Simulation summary

formula	symmetry	system	theory	remark	¹⁴N principal hyperfine coupling constant (smallest in magnitude) [MHz]	intermediate-magnitude principal value of the ¹⁴N hyperfine tensor [MHz]	¹⁴N HFC tensor principal value of greatest magnitude [MHz]	core-polarization correction to the ¹⁴N Fermi-contact hyperfine coupling [MHz]
wurtzite AlN	P63mc	Ga on Al's site next to Ge on Al's site, charge 0, spin 1/2, about Cs symmetry, nucleus: N with 3 Al at 1.86 to 1.89 Å and 1 Ge at 1.99 Å, 1.99 Å from the atom with the most spin	HSE06	this charge is never the stable one	66.3	66.6	83.0	-4.32